First-principles data

Q: What does DFT-r2SCAN give for tetragonal BaCu2Ge2La (space group P4mm, No. 99)?
A: The room-temperature resistivity is 54.6 μΩ cm.

Task: estimate the DFT-r2SCAN result for orthorhombic Mo3Ta2Ti (space group Cmm2, No. 35).
Answer: room-temperature resistivity 28.4 μΩ cm

Q: What does DFT-PBEsol give for tetragonal Al2HfV (space group P4/mmm, No. 123)?
A: The room-temperature resistivity is 27.3 μΩ cm.

Q: What does DFT-PBEsol give for rhombohedral InPd3Se2Sn (space group R-3m, No. 166)?
A: The room-temperature resistivity is 109.3 μΩ cm.

Task: estimate the DFT-r2SCAN result for tetragonal NbNiSi (space group I4/mmm, No. 139) (lattice parameters set to ZrNiSi values).
Answer: room-temperature resistivity 39.8 μΩ cm

Q: What does DFT-PBEsol give for orthorhombic AlTa4W3 (space group Pmmm, No. 47)?
A: The room-temperature resistivity is 18.2 μΩ cm.

Q: What does DFT-PBEsol give for tetragonal BaPRu (space group P4/nmm, No. 129)?
A: The room-temperature resistivity is 49.0 μΩ cm.

Q: What does DFT-PBEsol give for orthorhombic Al2CuGaLa (space group Imm2, No. 44) (lattice parameters set to LaPdGaAl2 values)?
A: The room-temperature resistivity is 17.6 μΩ cm.

Experimentally, unstrained HfN (fcc, Fm-3m) has a resistivity of 33 μΩ cm.
Task: estimate the DFT-PBEsol result for rock salt HfN (space group Fm-3m, No. 225) (applied [110]–[001] shear of +3.6%).
Answer: room-temperature resistivity 11.2 μΩ cm

Q: What does DFT-PBEsol give for tetragonal AlCoTi (space group I4mm, No. 107) (uniaxial [001] strain of -1.5%, laterally clamped)?
A: The room-temperature resistivity is 39.6 μΩ cm.

Q: What does DFT-r2SCAN give for tetragonal CLu4S3 (space group I4/mmm, No. 139) (lattice parameters set to Sc4CS3 values)?
A: The room-temperature resistivity is 14.8 μΩ cm.

Task: estimate the DFT-PBEsol result for monoclinic CN2Ta2W (space group Pm, No. 6) (lattice parameters set to Ta2NbCN2 values).
Answer: room-temperature resistivity 18.2 μΩ cm

Task: estimate the DFT-r2SCAN result for trigonal Al2LaMgZn2 (space group P-3m1, No. 164).
Answer: room-temperature resistivity 31.1 μΩ cm

Task: estimate the DFT-PBEsol result for orthorhombic IrMg3Rh2 (space group Cmmm, No. 65).
Answer: room-temperature resistivity 9.8 μΩ cm

Q: What does DFT-r2SCAN give for hexagonal CHfSZr (space group P63mc, No. 186)?
A: The room-temperature resistivity is 15.1 μΩ cm.

Task: estimate the DFT-r2SCAN result for trigonal B4N3P (space group P3m1, No. 156) (remark: doubtful).
Answer: room-temperature resistivity 52.7 μΩ cm

Task: estimate the DFT-PBEsol result for rhombohedral Ge2Mg (space group R-3m, No. 166).
Answer: room-temperature resistivity 36.7 μΩ cm

Q: What does DFT-PBEsol give for LaIr3Pt2 (space group P6/mmm)?
A: The room-temperature resistivity is 29.2 μΩ cm.

Q: What does DFT-r2SCAN give for tetragonal Ag2CuPd5 (space group I4/mmm, No. 139)?
A: The room-temperature resistivity is 5.0 μΩ cm.

Q: What does DFT-PBEsol give for MgMo2Si2 (space group P4/mbm) (remark: doubtful)?
A: The room-temperature resistivity is 49.1 μΩ cm.

Task: estimate the DFT-r2SCAN result for hexagonal CHfNbSb (space group P63mc, No. 186).
Answer: room-temperature resistivity 23.7 μΩ cm

Q: What does DFT-PBEsol give for D019 Mg3Y (space group P63/mmc)?
A: The room-temperature resistivity is 35.7 μΩ cm.

Q: What does DFT-r2SCAN give for orthorhombic AlCuPt (space group Imm2, No. 44)?
A: The room-temperature resistivity is 6.8 μΩ cm.

Task: estimate the DFT-PBEsol result for Y3Mg2Al (space group P4/mmm) (on the lattice of Y3Ag2Al).
Answer: room-temperature resistivity 92.6 μΩ cm

Task: estimate the DFT-PBEsol result for TiTaMo2 (space group F-43m).
Answer: room-temperature resistivity 11.4 μΩ cm

Task: estimate the DFT-r2SCAN result for VW (space group P4/nmm).
Answer: room-temperature resistivity 9.4 μΩ cm

Q: What does DFT-r2SCAN give for Sr2AgGa (space group Fm-3m)?
A: The room-temperature resistivity is 34.5 μΩ cm.

Task: estimate the DFT-PBEsol result for cubic LiRu2W (space group Fm-3m, No. 225).
Answer: room-temperature resistivity 20.9 μΩ cm

Q: What does DFT-r2SCAN give for orthorhombic Al2Ti (space group Pmmn, No. 59)?
A: The room-temperature resistivity is 21.1 μΩ cm.

Q: What does DFT-r2SCAN give for cubic PtScSn (space group F-43m, No. 216)?
A: The room-temperature resistivity is 28.7 μΩ cm.

Task: estimate the DFT-PBEsol result for tetragonal GaNSrZn (space group P4/nmm, No. 129).
Answer: room-temperature resistivity 14.7 μΩ cm

Task: estimate the DFT-PBEsol result for tetragonal CuMoNb2 (space group P4/mmm, No. 123).
Answer: room-temperature resistivity 23.0 μΩ cm